DD-PBE0 on HSE06 geometries gives interstitial C in zinc-blende GaAs (F-43m) (charge +1, spin 1/2, about C2v symmetry, nucleus: As with 4 Ga at 2.43 to 2.46 Å, 5.55 Å from the atom with the most spin, mean of 4 alike) a quadrupole coupling eQVzz/h of ⁷⁵As of 5.85 MHz and a net spin on the atom (in its Voronoi cell) of 0.013 electrons.